First-principles data

## LaPuZn2Sb2O2 (P4mm, tetragonal)
DFT-r2SCAN results
mean Bader charge (La): 1.98 e
mean Bader charge (Pu): 1.96 e
mean Bader charge (Zn): 0.35 e
mean Bader charge (Sb): -0.97 e
mean Bader charge (O): -1.35 e

## C17H10FN3O2 (P-1, triclinic)
DFT-HSE06 results
computed least direct gap: 3.10 eV
computed band gap with spin-orbit coupling: 3.10 eV

## Hf (hafnium) (R-3m, rhombohedral)
DFT-r2SCAN results
shear modulus: 57.7 GPa
Young's modulus: 147 GPa
Poisson ratio: 0.28
density: 13.2 g/cm³
hydrostatic bulk modulus: 110 GPa
universal anisotropy index: 0.14
measured: Hf (P63/mmc): Young's modulus 142.9 GPa (Voigt-Reuss-Hill average from elastic constants), density 13.09 g/cm³ (at STP); Hf (hcp, P63/mmc): shear modulus 54.2 GPa (293 K), Poisson's ratio 0.289; Hf (hexagonal, P63/mmc): bulk modulus 110 GPa

## RbLi2AsS4 (I-42m, tetragonal)
DFT-r2SCAN results
distance to the next valence band: 0.00 eV

## Sr4Ag2Zn (R-3m)
DFT-r2SCAN results
mean interband ε2 from 800 to 2500 nm: 35

## C6H4N4O3Zn (P21/c)
r2SCAN+rVV10 results
hole density of states mass: 13 m_e
effective density of valence states at 300 K: 1.2e+21 per cm³
distance to the next valence band: 0.00 eV

## CdPaF6 (Fm-3m)
DFT-r2SCAN results
electron effective mass: 2.50 m_e

## Fr2NaMoBr6 (Fm-3m, cubic)
r2SCAN+U+rVV10 results
field gradient Vzz (Fr): 0.011 ×10²¹ V/m²
field gradient's asymmetry (Fr): 0.00
field gradient Vzz (Na): 0.00 ×10²¹ V/m²
field gradient Vzz (Mo): 0.00 ×10²¹ V/m²
field gradient Vzz (Br): 24.9 ×10²¹ V/m²
field gradient's asymmetry (Br): 0.00